Calculated properties

* gaseous Ge(NH2)(dmamp), name: amido(1-dimethylamino-2-methyl-2-propoxo)germanium: ωB97M-V//ωB97X-D3(BJ) Ge 4p share of the orbital emptied by vertical ionization 26 %, N 2p share of the orbital emptied by vertical ionization 25 %, Ge 4s share of the orbital emptied by vertical ionization 23 %, O 2p share of the orbital emptied by vertical ionization 14 %, C 2p share of the orbital emptied by vertical ionization 5 %, root-mean-square radius of the orbital emptied by vertical ionization 2.0 Å